DFT results

1. PaAu2Tl in Fm-3m: r2SCAN magnetic moment per atom 0.0 μ_B/atom
2. copper disulphide (CuS2) in Pnnm: r2SCAN ρ_calc 4.32 g/cm3, formation energy with respect to competing phases 7 meV atom⁻¹, E_coh 3.46 eV/atom, DOS at the Fermi level 0.42 per eV per atom [measured: CuS2 (pyrite type, Pa-3): density = 4.24 g/cm³]
3. AgMgInI6 in R3: r2SCAN, averaged at 300 K mean hole effective mass mh* 2.82 m_0
4. Sn5Sb4Te3 in P-3m1: r2SCAN+rVV10 ⟨σ_abs⟩/V over the 700–1350 nm band for a small sphere in H₂O 1.9 μm² per μm³, ⟨σ_abs⟩/V over the 400–700 nm band for a small sphere in H₂O 8.7 μm² per μm³
5. KI2O5F in Pc: r2SCAN+rVV10 ρ_calc 4.11 g/cm3, formation energy with respect to competing phases 29 meV atom⁻¹, E_coh 3.02 eV/atom
6. Cs2PdCl6 in Fm-3m: r2SCAN+rVV10 ρ_calc 3.75 g/cm3, formation energy with respect to competing phases -76 meV atom⁻¹, E_coh 3.07 eV/atom
7. Fe2P-type Pt2Ge, compare: structure: LDA V_LDA 14.92 A^3/atom, E_form calculated within the LDA -0.368 eV/atom
8. Ag2HF3 in P-1: HSE06 calculated lowest direct bandgap 2.91 eV